Q: What does r2SCAN give for Hf2IrZn (P21/m)?
A: The mean Bader charge (Hf) is 1.59 e, the mean Bader charge (Ir) is -2.42 e and the mean Bader charge (Zn) is -0.75 e.

Task: estimate the r2SCAN+U result for cubic Be3Mn4Si3O12Se (P-43n).
Answer: quadrupole coupling size (Mn) 1.55 MHz, highest NQR line (Mn) 0.465 MHz, field gradient Vzz (Si) 0.43 ×10²¹ V/m², field gradient's asymmetry (Si) 0.00, field gradient Vzz (O) -4.74 ×10²¹ V/m² and field gradient's asymmetry (O) 0.96

Task: estimate the r2SCAN result for cubic AgZr4S8 (F-43m).
Answer: nearest neighbours (Ag–S) 2.47 Å and nearest neighbours (Zr–S) 2.56 Å

Task: estimate the r2SCAN result for hexagonal MgAu4Al2 (P6_3/mmc).
Answer: absorption of a small sphere in water (400 to 700 nm) 11 μm²/μm³ and absorption of a small sphere in water (700 to 1350 nm) 2.9 μm²/μm³

Task: estimate the r2SCAN result for orthorhombic LaNiNb2N4 (Cmcm).
Answer: colour CIELAB (L*) 74, colour CIELAB (a*) 0.00, colour CIELAB (b*) 1 and colour CIELAB (C*) 1

Task: estimate the r2SCAN+rVV10 result for triclinic C12H10N2O7S2Zn2 (P-1).
Answer: computed least direct gap slope with log volume -1.60 eV and hydrostatic bulk modulus 19.6 GPa

Q: What does r2SCAN+U+rVV10 give for monoclinic Al2TiI4Br4 (C2/m)?
A: The mean Bader basin volume (Al) is 6.0 Å³, the mean Bader basin volume (Ti) is 13.6 Å³, the mean Bader basin volume (I) is 48.7 Å³ and the mean Bader basin volume (Br) is 40.5 Å³.

Task: estimate the r2SCAN+U result for orthorhombic CdInCrO4 (Imma).
Answer: distance to the next valence band of its spin 0.00 eV

Q: What does r2SCAN give for rhombohedral Co6Pt12Cu (R-3)?
A: The states at Fermi level with spin-orbit coupling is 0.82 per eV per atom and the cohesive energy with spin-orbit coupling is 5.01 eV/atom.

Q: What does r2SCAN+rVV10 give for monoclinic Sr2CaSnS4 (P2/m)?
A: The bulk modulus is 58 GPa.

Q: What does r2SCAN give for monoclinic BaAg3Ga2 (C2/m)?
A: The nearest neighbours (Ga–Ga) is 2.56 Å, the nearest neighbours (Ag–Ga) is 2.63 Å and the nearest neighbours (Ba–Ga) is 3.48 Å.

Task: estimate the r2SCAN result for tetragonal GdIn (P4/mmm).
Answer: electrons per atom (filled shells, In 5p) 2.1 and band centre from the Fermi level (filled shells, In 5p) -1.93 eV

Task: estimate the r2SCAN shifted to the HSE06 gap result for Li3LaSb2 (P-3m1).
Answer: computed onset above band gap 0.71 eV, onset of direct absorption at 10 per μm 1.39 eV, direct absorption at 589 nm 35 per μm and efficiency of an ideal solar cell 0.5 μm thick by direct absorption 6.8 %

Task: estimate the r2SCAN result for W2Ir9Pd (P4/mmm).
Answer: colour CIELAB (L*) 86, colour CIELAB (a*) -2, colour CIELAB (b*) 2 and colour CIELAB (C*) 2

Q: What does r2SCAN give for monoclinic BaNi3Sb2 (C2/m)?
A: The volume is 21.0 Å³ per atom.

Task: estimate the r2SCAN result for monoclinic K2CaCd2O4 (C2/m).
Answer: electron mass (at 18° from the normal to the ab plane) 0.31 m_e, electron mass (at 18° from a) 0.72 m_e and electron mass (along b) 0.82 m_e

Q: What does r2SCAN+U shifted to the HSE06 gap give for triclinic Sr9Ni7O21 (P1)?
A: The computed onset above band gap is 0.08 eV, the onset of direct absorption at 10 per μm is 3.06 eV, the direct absorption at 589 nm is 0.00 per μm and the efficiency of an ideal solar cell 0.5 μm thick by direct absorption is 9.3 %.

Task: estimate the r2SCAN result for monoclinic Pt3Ge2Si2 (C2/m).
Answer: electrons per atom (filled shells, Pt 5d) 8.9, band centre from the Fermi level (filled shells, Pt 5d) -4.35 eV, electrons per atom (filled shells, Ge 4s) 1.5, band centre from the Fermi level (filled shells, Ge 4s) -9.05 eV, electrons per atom (filled shells, Ge 4p) 2.7 and band centre from the Fermi level (filled shells, Ge 4p) -4.10 eV

Task: estimate the r2SCAN result for tetragonal LaRuRh2B (P4/mmm).
Answer: absorption of a small sphere in water (400 to 700 nm) 12 μm²/μm³ and absorption of a small sphere in water (700 to 1350 nm) 6.6 μm²/μm³

Q: What does r2SCAN+rVV10 give for monoclinic AgSnBr3 (P2_1/m)?
A: The hole density of states mass is 4.1 m_e, the effective density of valence states at 300 K is 2.1e+20 per cm³ and the distance to the next valence band is 0.00 eV.

Task: estimate the r2SCAN result for tetragonal La6ZnGe (I4/mmm).
Answer: permittivity at 633 nm (ε1) -9.9 and permittivity at 633 nm (ε2) 25

Q: What does r2SCAN+U give for monoclinic MnFeF4 (P2_1/c)?
A: The mean Bader basin volume (Mn) is 10.1 Å³, the mean Bader basin volume (Fe) is 9.9 Å³ and the mean Bader basin volume (F) is 14.1 Å³.

Q: What does r2SCAN+rVV10 give for rhombohedral Y2BiSb (R-3m)?
A: The interband ε2 (0.5 eV) is 3.8, the interband ε2 (0.75 eV) is 0.70, the interband ε2 (1 eV) is 8.4, the interband ε2 (1.25 eV) is 16, the interband ε2 (1.5 eV) is 14 and the interband ε2 (2 eV) is 12.

Task: estimate the r2SCAN result for hexagonal ErCd2 (P6/mmm).
Answer: mean Bader charge (Er) 1.43 e and mean Bader charge (Cd) -0.71 e

Q: What does r2SCAN+rVV10 give for C9H13N4NdO9 (P-1)?
A: The hole mass (along a) is 1.4 m_e.

Q: What does r2SCAN give for tetragonal Y2Au3ZnAl4 (P-4m2)?
A: The field gradient Vzz (Y) is 4.20 ×10²¹ V/m², the field gradient's asymmetry (Y) is 0.05, the field gradient Vzz (Zn) is -3.69 ×10²¹ V/m², the field gradient's asymmetry (Zn) is 0.00, the quadrupole coupling size (Zn) is 10.9 MHz and the highest NQR line (Zn) is 3.27 MHz.

Q: What does r2SCAN+rVV10 shifted to the HSE06 gap give for triclinic C8H8N2OS (P-1)?
A: The refractive index at long wavelengths is 1.92, the electronic permittivity is 3.68, the refractive index at 589 nm is 2.00, the birefringence at long wavelengths is 0.643, the birefringence at 589 nm is 0.776 and the Abbe number is 14.

Q: What does r2SCAN give for hexagonal Ca2Pt3Cu (P6_3/mmc)?
A: The states at the Fermi level per eV per atom of its element (Ca 3d) is 0.26, the states at the Fermi level per eV per atom of its element (Pt 5d) is 0.34 and the states at the Fermi level per eV per atom of its element (Cu 3d) is 0.15.

Q: What does r2SCAN+rVV10 give for CsAlCl4 (Pnma)?
A: The electrons per atom (filled shells, Cs 5p) is 6.0, the band centre from the valence band top (filled shells, Cs 5p) is -5.54 eV, the electrons per atom (filled shells, Al 3p) is 1.5, the electrons per atom (filled shells, Cl 3p) is 5.5 and the band centre from the valence band top (filled shells, Cl 3p) is -1.14 eV.

Q: What does r2SCAN give for cubic CaLaPdPt (F-43m)?
A: The reflectance (450 nm) is 40 %, the reflectance (550 nm) is 52 %, the reflectance (633 nm) is 47 % and the reflectance (650 nm) is 47 %.

Task: estimate the r2SCAN result for hexagonal TiZnAl (P-6m2).
Answer: mean interband ε2 from 800 to 2500 nm 29

Task: estimate the r2SCAN result for orthorhombic Mg2IrB6 (Pbam).
Answer: electrons per atom (filled shells, Ir 5d) 7.7, band centre from the Fermi level (filled shells, Ir 5d) -4.41 eV, electrons per atom (filled shells, B 2p) 2.8 and band centre from the Fermi level (filled shells, B 2p) -4.75 eV